Calculations on a S_N-V_B pair in c-BN (charge +1, spin 1/2, about Cs symmetry, nucleus: B with 3 N at 1.53 to 1.55 Å and 1 S at 1.89 Å, 3.08 Å from the atom with the most spin) with HSE (remark: may be spin-contaminated; in a test radical the isotropic part was over 25% off the all-electron value) yield a principal ¹¹B hyperfine coupling constant of smallest magnitude of -16.4 MHz, an intermediate-magnitude principal value of A(¹¹B) of -17.5 MHz, a ¹¹B principal hyperfine component Azz (largest in magnitude) of -31.5 MHz and a core-polarization contribution to the ¹¹B isotropic hyperfine coupling constant of 5.96 MHz.